DFT results

Formula & Symmetry & Method & Result & observed \\
\hline
C5H5AuClOP & Fdd2 & r²SCAN+rVV10 & Au 5d orbital occupancy per atom 9.6; normalized first moment of the occupied Au 5d projected density of states about the VBM -2.67 eV; H 1s orbital occupancy per atom 0.6; normalized first moment of the occupied H 1s projected density of states about the VBM -5.98 eV; C 2p orbital occupancy per atom 2.9; normalized first moment of the occupied C 2p projected density of states about the VBM -4.79 eV & - \\
monoclinic C$_6$H$_{12}$F$_6$O$_8$S$_4$Sr & C2/c & r²SCAN+rVV10 & H 1s orbital occupancy per atom 0.6; normalized first moment of the occupied H 1s projected density of states about the VBM -4.77 eV; C 2p orbital occupancy per atom 2.8; normalized first moment of the occupied C 2p projected density of states about the VBM -5.07 eV; O 2p orbital occupancy per atom 4.9; normalized first moment of the occupied O 2p projected density of states about the VBM -3.04 eV & - \\
GaCrMoO6 & P42nm & HSE06 & calculated E$_g$ (direct) 2.25 eV & - \\
triclinic Nd$_2$W$_2$O$_7$(TeO$_3$)$_2$ & P$\bar{1}$ & r²SCAN shifted to the HSE06 gap & long-wavelength index of refraction 2.10; electronic contribution to the dielectric constant 4.40; index of refraction n for 589 nm light 2.15; Δn(λ → ∞) 0.081; birefringence at 589 nm 0.090; Abbe number 28 & - \\
trigonal Sr$_2$IrGa$_6$ & P$\bar{3}$m1 & r2SCAN & strontium electric field gradient (V$_{zz}$) 2.07 ×10²¹ V/m²; Sr-site field-gradient asymmetry parameter 0.00; size of the Sr NMR quadrupolar coupling C$_Q$ 15.3 MHz; highest nuclear quadrupole resonance frequency of strontium 2.55 MHz; gallium electric field gradient (V$_{zz}$) -9.04 ×10²¹ V/m²; Ga-site field-gradient asymmetry parameter 0.10 & - \\
orthorhombic WMoRhPt & Pmmm & r2SCAN & density of states at the Fermi level 0.62 per eV per atom & - \\
triclinic NbI$_5$ & P$\bar{1}$ & r²SCAN+rVV10 & formation energy from the elements -0.53 eV/atom & NbI5 (phase not stated): formation enthalpy -268.6 kJ/mol, or -0.464 eV/atom (298 K) \\
Na2CrTi2Se6 & P-1 & r2SCAN & ⟨V$_{Bader}$⟩(Na) 9.6 Å^3; ⟨V$_{Bader}$⟩(Cr) 10.6 Å^3; ⟨V$_{Bader}$⟩(Ti) 10.1 Å^3; ⟨V$_{Bader}$⟩(Se) 32.7 Å^3 & - \\
Nb14PdPt & Cmmm & r2SCAN & energy width ΔE of the hyperbolic window 0.00 eV; interband ε$_2$ averaged over 800–2500 nm 71 & - \\
orthorhombic BaMgGeS$_4$ & Fdd2 & r²SCAN+rVV10 & formation energy from the elements -1.45 eV/atom & - \\
GeAs2 & Pbam & r²SCAN+rVV10 shifted to the HSE06 gap & refractive index at 589 nm for light polarized along a 4.01; RI at 589 nm (along b) 4.22; refractive index n$_c$ at 589 nm 4.43 & - \\
triclinic C$_3$H$_{10}$Cu$_2$N$_{14}$ & P$\bar{1}$ & r²SCAN+rVV10 & ⟨V$_{Bader}$⟩(Cu) 11.0 Å^3; ⟨V$_{Bader}$⟩(C) 8.1 Å^3; ⟨V$_{Bader}$⟩(N) 13.4 Å^3; ⟨V$_{Bader}$⟩(H) 5.2 Å^3 & - \\
orthorhombic LaNiRu & Imma & r2SCAN & density of states at the Fermi level 0.69 per eV per atom & - \\
HfSnO4 & I41md & r2SCAN & hafnium electric field gradient (V$_{zz}$) 22.6 ×10²¹ V/m²; Hf-site field-gradient asymmetry parameter 0.22; size of the Hf NMR quadrupolar coupling C$_Q$ 1839 MHz; highest nuclear quadrupole resonance frequency of hafnium 392 MHz; tin electric field gradient (V$_{zz}$) 3.81 ×10²¹ V/m²; Sn-site field-gradient asymmetry parameter 0.60 & - \\
monoclinic K$_4$Be$_3$O$_5$ & C2/c & r²SCAN shifted to the HSE06 gap & long-wavelength index of refraction 1.59; electronic contribution to the dielectric constant 2.54; index of refraction n for 589 nm light 1.61; Δn(λ → ∞) 0.007; birefringence at 589 nm 0.009; Abbe number 49 & - \\
orthorhombic K$_2$TiSeS$_2$ & Cmcm & r²SCAN+rVV10 & average volume per atom 26.7 Å3/atom & - \\